Simulation summary

We ran RPBE//r²SCAN+rVV10 on the reaction Sb (adatom) + Si (top layer) → Sb (top layer) + Si (adatom) (an adatom's exchange into the top layer) on clean Si(001)-2×1 at an in-plane strain of +3.0% (2.51 nm² slab cell) (remark: not checked against measurements; a bare dimer is flat rather than buckled in some state; a structure isn't fully relaxed; its electronic state is in doubt; on this stretched face a flat dimer may be lower) and found that its reaction energy ΔE is 0.42 eV.
When the Hf-Mg pair ($\mathrm{Hf_{Al}}$–$\mathrm{Mg_{Al}}$) in θ-Al$_2$O$_3$ (C2/m) (charge -1, spin 1/2, on the Al site with 6 O at a mean 1.93 Å and the Al site with 6 O at a mean 1.93 Å, about C1 symmetry, nucleus: O with 3 Al at 1.78 to 1.83 Å, 3.18 Å from the atom with the most spin) is calculated with HSE06 hybrid DFT, the ¹⁷O hyperfine coupling (A$_{xx}$ + A$_{yy}$ + A$_{zz}$)/3 is -101 MHz, the ¹⁷O anisotropic HFCC A$_{aniso}$ (A∥ = A$_{iso}$ + 2A_aniso) is -9.39 MHz, the ¹⁷O NQCC is 3.52 MHz, the EFG asymmetry parameter η is 0.19, the spin-up minus spin-down electron count in the atom's Voronoi cell is 0.080 electrons and the s contribution to the site's PAW-sphere spin magnetisation is 0.011 electrons.